A surface Si atom (bonded to 3 Si, and to C of the adsorbate; 0.4 Å below the adsorbate-free surface's top heavy atom) beside intact adsorbed Pt(MeCp)Me3 on bare Si(100) in the p(2×2) buckled-dimer reconstruction (adsorbate coverage of 0.85 per nm²) was studied in HSE06 ΔSCF on r2SCAN+rVV10 geometries (remark: its lab check passed, but had no case like this; partly dissociated, with a bond stretched by over 18%; at best metastable, as a reacted form is lower), where its core-level Si 2p3/2 binding energy (from the vacuum level of the adsorbate-free surface, calibrated to one measured line) equals 104.38 eV and its core-level Si 2p3/2 binding-energy shift (relative to the substrate's own line) equals 0.09 eV.

A surface Si atom (bonded to 3 O, and to O of the adsorbate; 1.9 Å below the adsorbate-free surface's top heavy atom) beside reacted butanal (turned into C4H9O2 (with OH from the slab, on Si)) on OH-terminated α-cristobalite SiO2(101) bearing 4.9 single Si–OH groups per square nanometer (adsorbate coverage of 0.61 per nm²) was studied in r2SCAN ΔSCF on r2SCAN+rVV10 geometries (remark: its lab check passed, but had no case like this; other products may be lower), where its core-level Si 2p3/2 binding energy (from the vacuum level of the adsorbate-free surface, calibrated to one measured line) equals 108.43 eV, its core-level Si 2p3/2 binding-energy shift (relative to the substrate's own line) equals -0.22 eV, its initial-state part of the Si 2p3/2 shift (relative to the substrate's own line) equals -0.15 eV and its final-state (screening) part of the Si 2p3/2 shift (relative to the substrate's own line) equals -0.07 eV.